Simulation summary

- argutite (GeO2), As dopant on a Ge site (AsGe), charge 0, spin 1/2, about D2h symmetry, nucleus: Ge with 6 O at 1.86 to 1.91 Å, 3.45 Å from the atom with the most spin, mean of 4 alike: r2SCAN on HSE06 geometries (remark: this charge is never the stable one; the isotropic part lacks core polarization) a_iso(⁷³Ge) -22.3 MHz, ⁷³Ge dipolar hyperfine constant T (A∥ = a_iso + 2T) -0.23 MHz